{"formula": "hydrogenated amorphous silicon carbide (SiC:H) with 42% H (modelled as Si40C44H60)", "case": "reaction Si-H + H2S → Si-SH + H2 of one molecule with one Si-H bond, at one 1.49 Å bond picked for a low product, with the attacked Si bonded to 1 H and 3 C, and the leaving H to 1 Si, at the transition state", "xc": "r2SCAN+rVV10", "remark": "the glass is a bond-switching model", "imaginary frequency ωi of the unstable mode in an otherwise rigid glass [cm⁻¹]": 646, "interatomic distance from the attacked Si center to the leaving-group H [Å]": 1.65, "separation between the Si under attack and the incoming molecule's S [Å]": 2.63, "distance between the S of the molecule and the transferred H [Å]": 1.47, "distance between the leaving H and the transferred H [Å]": 1.18}
{"formula": "free-standing TiS3 monolayer with Cl on an outer S site", "xc": "dielectric-dependent range-separated hybrid r2SCAN", "upper limit of the stable charge-state range [e]": 1, "lowest stable charge state [e]": -1}
{"formula": "chlorine-passivated α-Al2O3(0001), 5.1 terminal Cl + 5.1 bridging OH per nm²", "case": "O atom (in C9H21O3Ti; bonded to C and Ti) of the adsorbed product of the step O-H* + Ti(OiPr)4 → O-Ti(OiPr)3* + iPrOH, adsorption density 0.73 nm⁻²", "xc": "r2SCAN ΔSCF on r2SCAN+rVV10 geometries", "remark": "not checked against measurements; the product may have lower forms", "ΔBE of O 1s with respect to O bonded to C and Ti in isolated gas-phase titanium tetraisopropoxide [eV]": 2.18, "initial-state part of the O 1s shift (relative to O bonded to C and Ti in gaseous Ti(OiPr)4) [eV]": 3.53, "final-state (screening) part of the O 1s shift (relative to O bonded to C and Ti in gaseous Ti(OiPr)4) [eV]": -1.35}
{"formula": "amorphous In-Ga oxide (In:Ga = 1:2)", "case": "O atom (bonded to 1 In and 3 Ga; 2.74 Å from the defect) at an O vacancy holding one H (charge +1; as H on metal; the missing O was bonded to 1 In and 2 Ga; nearest metals Ga at 1.9 Å, In at 2.3 Å, Ga at 2.5 Å, Ga at 2.8 Å and Ga at 3.5 Å)", "xc": "r2SCAN", "remark": "such values missed their lab check; a learned potential made the glass", "¹⁷O C_Q [MHz]": 1.82, "quadrupolar asymmetry": 0.31}
{"formula": "bare rutile SnO2(110)", "case": "ordered monolayer of the phosphonic acid C10H6F17O3P (R-PO(OH)2 → RPO3H* + H*, R = 1H,1H,2H,2H-perfluorodecyl, H* on a surface anion), 2.33 molecules per square nanometre, with 1 in the computational cell", "xc": "BEEF-vdW on rev-vdW-DF2 geometries", "remark": "not checked against measurements; sensitive to the slab's thickness; protons moved, so the layer isn't quite the equation's product", "grafting energy per molecule from the vapour onto the ungrafted surface (favourable when negative) [eV]": -3.95}
{"formula": "amorphous In-Ga-Zn oxide (In:Ga:Zn = 2:3:1)", "case": "Zn atom (bonded to 4 O; 3.79 Å from the defect) at an O vacancy with one H 4.2 Å away (charge -1; as H on metal; the missing O was bonded to 2 In and 2 Ga; the metals nearest to the vacant site are In at 1.6 Å, Zn at 1.8 Å, Ga at 1.9 Å, Ga at 3.1 Å and Ga at 3.6 Å)", "xc": "r2SCAN", "remark": "not checked against measurements; a learned potential made the glass; it may ionize in a larger cell; metals trap two of the electrons, and in HSE06 such forms are almost never as stable as charge +1; without the cell's charged background, about 0.2 eV higher per unit of positive charge; with the core hole its sign may differ", "initial-state Zn 1s core-level shift (CLS) from the mean Zn binding energy in the defect-free film [eV]": 0.16, "initial-state ΔBE(Zn 1s) vs. the same atom without the defect [eV]": 0.07}
{"formula": "an extra Li atom in amorphous Ti37Al27C36", "case": "relaxed from the largest voids, mean over sites", "xc": "r2SCAN", "remark": "not checked against measurements; a learned potential made the glass; an estimate, as the glass settled further at some sites", "formation energy in the Li-rich limit (bulk Li reference) [eV]": 0.24}
{"formula": "oxygen vacancy near the a-Al2O3/β-Ga2O3(-201) interface", "case": "0.7 Å into the amorphous Al2O3 from interface 2, total charge +2, reaction: H in the O vacancy + H on a nearby anion → the vacancy + H2", "xc": "HISS", "remark": "one path at one site in one model; not checked against measurements", "reverse activation energy [eV]": 0.22}
{"formula": "amorphous multicomponent oxide with In, Ga and Zn cations in a mole ratio of 3:2:1", "case": "O atom (bonded to 2 In and 2 Ga; 3.27 Å from the defect) at an O vacancy with one H 3.5 Å away (charge -1; as H on metal; the missing O was bonded to 1 Ga and 3 Zn; the metals nearest to the vacant site are Zn at 1.5 Å, Ga at 1.7 Å, Zn at 2.0 Å, In at 3.3 Å and Ga at 3.5 Å)", "xc": "r2SCAN", "remark": "not checked against measurements; a learned potential made the glass; metals trap two of the electrons, and in HSE06 such forms are almost never as stable as charge +1; without the cell's charged background, about 0.2 eV higher per unit of positive charge; with the core hole its sign may differ", "initial-state O 1s core-level shift (CLS) from the mean O binding energy in the defect-free film [eV]": 0.66, "initial-state ΔBE(O 1s) vs. the same atom without the defect [eV]": 0.00}
{"formula": "intermediate of the gas-phase ligand exchange MoCp2Cl2 + AlH3 → MoHCpCl2 + AlH2Cp", "case": "total spin 0, having both the existing and the new bonds", "xc": "PW6B95-D3(BJ)//ωB97X-D3(BJ)", "remark": "not checked against measurements", "H − H(separated reactants) at 298 K [kJ/mol]": -7.3}
{"formula": "(110) face of bare molybdenum", "case": "ordered monolayer of the carboxylic acid C7H5F9O2 (R-COOH → RCOO* + ½ H2, R = 1H,1H,2H,2H-perfluorohexyl)", "xc": "BEEF-vdW on rev-vdW-DF2 geometries", "remark": "not checked against measurements; a small difference, which magnifies errors; at one density or more, a carboxylate has bent over, and binds through its carbon too", "grafting energy per additional molecule between grafting densities of 2.38 and 2.86 nm⁻² (negative = favourable) [eV]": -1.8, "grafting energy per additional molecule between grafting densities of 2.86 and 3.58 nm⁻² (negative = favourable) [eV]": -2.3}
{"formula": "single Rh_Si substitution 0.3 Å below the Si-terminated (021) surface of C49-TiSi2", "case": "lattice parameters a < c < b", "xc": "r2SCAN+rVV10 on rescaled rev-vdW-DF2 geometries", "remark": "the same calculation in rev-vdW-DF2 missed its lab check on pure metals; the real surface would probably be partly covered by its own adatoms", "substitution energy of Rh for Si relative to bulk Rh and bulk Si [eV]": -0.19, "solute segregation energy (zero at the corresponding site 5.1 Å deep, negative where this site is more stable) [eV]": -0.22}